When the gas-phase dissociation Si(OH)(OEt) → Si(OEt) + OH is calculated with PBE0-D3(BJ)//ωB97X-D3(BJ) (remark: not checked against measurements), the D_0 is 5.13 eV. We ran CCSD(T)//ωB97X-D3(BJ) on the gas-phase dissociation C2H3F → CHF=CH + H (parent molecule: fluoroethylene) (remark: not checked against measurements) and found that its D_0 is 4.90 eV. When the gas-phase dissociation Ru(Me-amd)2(CO)2 → Ru(Me-amd)2(CO) + CO (Me-amd: N,N'-dimethylacetamidinato) is calculated with PBE0-D3(BJ)//ωB97X-D3(BJ) (remark: not checked against measurements), the D_0 is 1.89 eV. We ran PBE0-D3(BJ)//ωB97X-D3(BJ) on the gas-phase dissociation SnH2(NHMe2) → SnH2 + HNMe2 (remark: not checked against measurements) and found that its D_0 is 1.07 eV. We ran CCSD(T)//ωB97X-D3(BJ) on the removal of one hydrogen atom from an isolated SiH3(SH) molecule to leave SiH2(SH) (remark: not checked against measurements) and found that its D_0 is 3.82 eV. We ran B2GP-PLYP-D3(BJ)//ωB97X-D3(BJ) on GeF(NH2)3(g) dissociating to GeF(NH2)2(g) and NH2(g) (remark: not checked against measurements) and found that its D_0 is 3.79 eV. When the gas-phase dissociation MoMeCl5 → MoMeCl4 + Cl is calculated with ωB97M-V//ωB97X-D3(BJ) (remark: not checked against measurements), the D_0 is 1.08 eV. When AlH2(AsH3)(g) dissociating to AlH2(g) and AsH3(g) is calculated with PBE0-D3(BJ)//ωB97X-D3(BJ) (remark: not checked against measurements), the D_0 is 0.53 eV. When the gas-phase dissociation C2H6 → CH3 + CH3 (parent molecule: ethane) is calculated with B2GP-PLYP-D3(BJ)//ωB97X-D3(BJ) (remark: not checked against measurements), the D_0 is 3.71 eV. When the gas-phase dissociation NiFCl → NiF + Cl is calculated with r²SCAN-D4//ωB97X-D3(BJ) (remark: not checked against measurements; an electronic state is unsure), the D_0 is 4.52 eV. We ran ωB97M-V//ωB97X-D3(BJ) on the removal of one bromine atom from an isolated GaFBr2 molecule to leave GaFBr (remark: not checked against measurements) and found that its D_0 is 3.42 eV. When ZrCl3(NSi2H6)(g) dissociating to ZrCl3(g) and NSi2H6(g) is calculated with PBE0-D3(BJ)//ωB97X-D3(BJ) (remark: not checked against measurements), the D_0 is 4.54 eV. We ran PBE0-D3(BJ)//ωB97X-D3(BJ) on the removal of one chlorine atom from an isolated WH2Cl molecule to leave WH2 (remark: not checked against measurements) and found that its D_0 is 4.42 eV. When the removal of one chlorine atom from an isolated HfHCl2 molecule to leave HfHCl is calculated with PBE0-D3(BJ)//ωB97X-D3(BJ) (remark: not checked against measurements), the D_0 is 5.40 eV. When the gas-phase dissociation Hf(NHMe)4 → Hf(NHMe)3 + NHMe is calculated with ωB97M-V//ωB97X-D3(BJ) (remark: not checked against measurements), the D_0 is 4.31 eV. We ran PBE0-D3(BJ)//ωB97X-D3(BJ) on the gas-phase dissociation AlCl2(OiPr) → AlCl(OiPr) + Cl (remark: not checked against measurements) and found that its D_0 is 4.90 eV.